First-principles data

a regular Al-O bond near the interface of Al2O3 on cation-terminated In0.5Ga0.5As(001), 1.3 Å into the amorphous Al2O3 from interface 1, the upper cation-terminated (001) face of In0.5Ga0.5As against Al2O3, total charge 0, reaction: among the atoms of Al-O + H2, a step that breaks Ga-O, O-Al, O-Al and H-H and forms Ga-H, In-O and O-H; RPBE (remark: one path at one site in one model; the start differs between HSE06 and r2SCAN; not checked against measurements); ΔE_rxn 0.77 eV